{"compound": "InPS", "space_group": "P2₁/m", "method": "HSE06", "DOS near E_F (about ±0.4 eV) [states/eV per atom]": 0.078}
{"compound": "HfSb", "space_group": "P2₁3", "method": "r2SCAN+SOC", "DOS near E_F (about ±0.4 eV) [states/eV per atom]": 0.388}
{"compound": "CaNi₄Ge₆(001) surface", "space_group": "I4̄2m", "system": "4.4 Å thick film", "method": "r2SCAN", "remark": "doubtful", "DOS near E_F (about ±0.2 eV) [states/eV per atom]": 0.550}
{"compound": "irarsite (IrAsS)", "space_group": "P2₁3", "method": "GW (G₀W₀@r2SCAN)", "calculated bandgap [eV]": 2.1}
{"compound": "CuGeAsS", "space_group": "R3m", "system": "(11-20) surface, 9.6 Å film", "method": "r2SCAN", "γ_surf [J/m^2]": 0.6}
{"compound": "TaNbCo", "space_group": "Fmmm", "system": "zinc dopant on a cobalt site (ZnCo), 1 of 12 replaced", "method": "PET-OMat-S (machine-learned potential)", "substitutional energy [eV]": 0.9}
{"compound": "CdZnO₂(010) surface", "space_group": "Cmc2₁", "system": "12.6 Å thick film", "method": "HSEsol", "calculated bandgap [eV]": 1.2}
{"compound": "Nb₆PtGa(100) surface", "space_group": "I4/mmm", "system": "4.8 Å thick film", "method": "HSE12s", "WF [eV]": 4.5}
{"compound": "trirutile LiNbWO₆(100) surface", "system": "7.0 Å thick film", "method": "PBEsol", "E_vac − E_VBM [eV]": 7.7}
{"compound": "Sc₆Zr₂O(100) surface", "space_group": "C2/m", "system": "11.6 Å thick film", "method": "HSE06", "WF [eV]": 3.4}
{"compound": "Rb₄CdP₂", "space_group": "R3̄m", "method": "TPSSh", "calculated maximum bandgap in the neighbourhood of the Fermi energy [eV]": 1.392, "calculated highest occupied to lowest unoccupied eigenvalue gap [eV]": 1.392}
{"compound": "CoPt₃", "system": "thin film exposing the (111) face, thickness: approx. 11 Å", "method": "PBEsol+SOC", "net magnetic moment μ [μB/atom]": 0.7}
{"compound": "Mg₂Pd₅Al(100) surface", "space_group": "Pbam", "system": "5.4 Å thick film", "method": "HISS", "DOS near E_F (about ±0.2 eV) [states/eV per atom]": 0.268}
{"compound": "Ruddlesden-Popper Sr₃Fe₂O₆(101) surface", "system": "3.7 Å thick film", "method": "PBEsol", "remark": "not the ground state", "CBM depth below vacuum [eV]": 3.3}
{"compound": "RhAu₂Bi₄", "space_group": "C2/m", "system": "neutral bismuth on the rhodium site (BiRh), 28-atom simulation cell", "method": "r2SCAN", "DOS near E_F (about ±0.4 eV) [states/eV per atom]": 0.457}
{"compound": "Mg4IrRh3", "space_group": "R-3m", "system": "(10-10) surface, 6.3 Å film", "method": "optB88-vdW", "WF [eV]": 4.5}
{"compound": "thallous triiodide(001) surface", "space_group": "Pnma", "system": "9.6 Å thick film", "method": "HSE06", "γ_surf [J/m^2]": 0.0}
{"compound": "Ca₂AgO₆I", "space_group": "R3", "system": "neutral vacant calcium site (VCa) (site 2 of 2), supercell size: 30 atoms, reference: pure elements", "method": "PBEsol", "E_f [eV]": 8.7}
{"compound": "MgTl₂SnTe₄", "space_group": "I4̄2m", "system": "aluminum dopant on a tin site (AlSn), 1 of 4 replaced", "method": "rev-vdW-DF2", "remark": "doubtful: it includes the strain energy of another functional's geometry", "substitutional energy [eV]": -0.3}
{"compound": "Zr₅Sn₃C", "space_group": "P6₃/mcm", "system": "neutral vacant zirconium site (VZr) (17-fold site), 36-atom simulation cell", "method": "r2SCAN+SOC", "remark": "doubtful: the average over energy may be far from the value at the Fermi level itself, and can even change the other way", "DOS near E_F (about ±0.4 eV) [states/eV per atom]": 0.543}
{"compound": "CaMgLa₄Se₂S₄", "space_group": "Pm", "method": "PET-OMat-S (machine-learned potential)", "bulk modulus [GPa]": 65}
{"compound": "CaLaAuZn(110) surface", "space_group": "F4̄3m", "system": "5.2 Å thick film", "method": "HSE06", "remark": "doubtful: it includes the strain energy of another functional's geometry", "γ_surf [J/m^2]": 0.7}
{"compound": "CaFeTaO₅", "space_group": "C2/c", "method": "PBEsol+SOC", "largest single-site spin moment (m_max) [Bohr magnetons]": 3.799, "maximum absolute m_orb over all atomic sites [Bohr magnetons]": 0.015}
{"compound": "Ca4RhAu3", "space_group": "R-3m", "system": "(10-10) surface, 7.2 Å film", "method": "N12", "remark": "doubtful", "DOS near E_F (about ±0.2 eV) [states/eV per atom]": 0.353}
{"compound": "Cu₂Ta₃NbSb₆", "space_group": "Fmm2", "method": "WC", "remark": "doubtful: it includes the strain energy of another functional's geometry", "formation energy [eV/atom]": -0.1}
{"compound": "Au₂Cu(001) surface", "space_group": "Pnma", "system": "8.3 Å thick film", "method": "optPBE-vdW", "DOS near E_F (about ±0.2 eV) [states/eV per atom]": 0.341}
{"compound": "RuPtNi₂", "space_group": "P4/mmm", "system": "gold dopant on a platinum site (AuPt), 1 of 8 replaced", "method": "r2SCAN", "a-axis length [Å]": 2.646, "c-axis lattice parameter [Å]": 7.165, "average nearest-neighbor distance at the 12-coordinate dopant site [Å]": 2.662, "change in cell volume per atom [%]": 0.479}
{"compound": "Mo₁₅Co", "space_group": "Pm3̄m", "system": "neutral vacant molybdenum site (VMo) (site 4 of 4), supercell size: 32 atoms, chemical potential limit: Mo-rich", "method": "PBEsol", "E_f [eV]": 2.7}
{"compound": "Ge2As2Te5", "space_group": "P-3m1", "system": "Sb substituting for Ge, 1 in 8", "method": "r2SCAN+rVV10", "substitutional energy [eV]": 0.4}
{"compound": "CdZn₄Se₄Te(010) surface", "space_group": "Imm2", "system": "8.2 Å thick film", "method": "LDA", "E_vac − E_VBM [eV]": 5.2}
{"compound": "RbBrF6", "space_group": "R-3m", "system": "(11-20) surface, 7.8 Å film", "method": "PBEsol", "γ_surf [J/m^2]": 0.0}
{"compound": "Ti₂AlN MAX phase", "system": "cobalt dopant on a titanium site (CoTi), 1 of 16 replaced", "method": "rMS-RPBEl", "DOS near E_F (about ±0.4 eV) [states/eV per atom]": 0.409, "spin polarisation near the Fermi level [%]": 0.35, "net magnetic moment of the simulation cell (spin only) [Bohr magnetons]": 1.834, "largest single-site spin moment (m_max) [Bohr magnetons]": 1.504}